First-principles data

| Compound | Symmetry | Theory | Result | expt. |
|---|---|---|---|---|
| tetragonal Fe2CsAsS | I4mm | r²SCAN | largest atomic magnetic moment 2.93 μ_B; μ0M 0.00 T; energy of the lowest non-ferromagnetic order relative to the ferromagnetic state -288 meV per magnetic atom | - |
| alpha-aluminium oxide hydroxide | - | r²SCAN | density ρ 3.38 g/cm3; formation energy with respect to competing phases -22 meV per atom; atomization energy per atom 5.40 eV atom⁻¹ | density = 3.39 g/cm³ (diaspore, natural, about 1.6% SiO2 and 1.4% Fe2O3) |
| tetragonal CoLa2O4 | I4/mmm | r²SCAN | net magnetization 0.0 μB/atom | - |
| cubic ferric fluoride | Pm-3m | r²SCAN+U | strain ε of the best symmetry-retaining coincidence lattice with Ni(111) 9.8 %; MCIA on the nickel (111) substrate for mismatch up to 2% 100 Å²; ε_misfit on Ni(111) (best simple lattice match) 9.8 % | - |